Calculated properties

- SiF4 [I-43m]: rev-vdW-DF2 lattice energy (E_latt) 29.4 kJ mol⁻¹
- SbI3 [Pnma]: r2SCAN+rVV10 lattice energy (E_latt) 97.3 kJ mol⁻¹
- PtCOI2 [C2/c]: r2SCAN+D4 lattice energy (E_latt) 116.6 kJ mol⁻¹
- SO2 [Aea2]: r2SCAN+rVV10 lattice energy (E_latt) 45.1 kJ mol⁻¹, lattice energy without dispersion correction 27.2 kJ mol⁻¹
- As4O4Cl12 [P-1]: r2SCAN+D4 lattice energy (E_latt) 134.5 kJ mol⁻¹
- C3N3Cl3 [C2/c]: r2SCAN+D4 lattice energy (E_latt) 76.6 kJ mol⁻¹
- SbH3 [P213]: r2SCAN+D4 lattice energy (E_latt) 25.6 kJ mol⁻¹
- tantalum iodide (TaI5) [P6_3/mmc]: optB86b-vdW lattice energy (E_latt) 113.2 kJ mol⁻¹
- PSF3 [P2_1/c]: r2SCAN+D4 lattice energy (E_latt) 36.1 kJ mol⁻¹
- O [Aea2]: r2SCAN+D4 lattice energy (E_latt) 21.2 kJ mol⁻¹
- gallium chloride (GaCl3) [C2/m]: r2SCAN+D4 lattice energy (E_latt) 78.1 kJ mol⁻¹
- PBrCl2 [Pnma]: r2SCAN+D4 lattice energy (E_latt) 46.6 kJ mol⁻¹, lattice energy without dispersion correction 19.4 kJ mol⁻¹
- AsH3 [P2_13]: r2SCAN+D4 lattice energy (E_latt) 20.9 kJ mol⁻¹
- CNBr [Pmmn]: r2SCAN+D4 lattice energy (E_latt) 51.4 kJ mol⁻¹, lattice energy without dispersion correction 35.8 kJ mol⁻¹
- RuC3O3Br2 [C2/m]: r2SCAN+rVV10 lattice energy (E_latt) 142.4 kJ mol⁻¹
- SiI3 [R-3]: r2SCAN+D4 lattice energy (E_latt) 94.7 kJ mol⁻¹
- BF3 [P63/m]: r2SCAN+D4 lattice energy (E_latt) 29.6 kJ mol⁻¹
- AuXeF5 [Cm]: r2SCAN+D4 lattice energy (E_latt) 127.4 kJ mol⁻¹
- C2SbH7 [Pmn2_1]: r2SCAN+D4 lattice energy (E_latt) 34.3 kJ mol⁻¹
- BiI3-type AsI3: r2SCAN+D4 lattice energy (E_latt) 83.9 kJ mol⁻¹
- MgC2O4Cl2 [C2]: r2SCAN+rVV10 lattice energy (E_latt) 192.2 kJ mol⁻¹
- SiH2F2 [P21/c]: r2SCAN+D4 lattice energy (E_latt) 32.6 kJ mol⁻¹, lattice energy without dispersion correction 19.0 kJ mol⁻¹
- Ge2H3ICl2 [P1]: rev-vdW-DF2 lattice energy (E_latt) 79.6 kJ mol⁻¹
- AuI2Br [P-1]: r2SCAN+rVV10 lattice energy (E_latt) 164.7 kJ mol⁻¹